Compound; Symmetry; Case; Method; Result
rhombohedral Ba2Pd6SnP; R-3m; 119Sn Mössbauer effect; DFT-r2SCAN; "δ(Sn) relative to CaSnO3 or SnO2 1.57 mm/s; quadrupole splitting (QS) at the Sn site 1.74 mm/s; electric field gradient (EFG) V_zz at tin nuclei -21.0 ×10²¹ V/m²; Sn quadrupolar asymmetry parameter η_Q 0.00"
trigonal MgIrTlH6; P312; -; DFT-r2SCAN; "electric field gradient (EFG) V_zz at magnesium nuclei 3.33 ×10²¹ V/m²; Mg quadrupolar asymmetry parameter η_Q 0.00; unsigned quadrupole coupling constant (QCC) of Mg 16.0 MHz; maximum magnesium nuclear quadrupole resonance (NQR) frequency 4.81 MHz; electric field gradient (EFG) V_zz at thallium nuclei -10.8 ×10²¹ V/m²; Tl quadrupolar asymmetry parameter η_Q 0.00"
BaBe2H6; C2/c; -; DFT-r2SCAN; "minimum Be–H interatomic distance 1.41 Å; minimum Ba–H interatomic distance 2.55 Å"
monoclinic Sr2Bi2O2Se3; C2/m; -; DFT-r2SCAN; "Se 4p orbital occupancy per atom 4.9; occupied Se 4p band centre relative to the VBM -2.11 eV"